rev-vdW-DF2 predicts that an ordered monolayer of the phosphonic acid C6H2F5O3P (R-PO(OH)2 → RPO3H* + ½ H2, R = pentafluorophenyl) on bare Ta(110) (4.35 molecules per nm², 2 per cell) has an average number of bonds formed with the substrate of 3 per molecule and an average O(molecule)–Ta(surface) bond distance of 2.30 angstrom.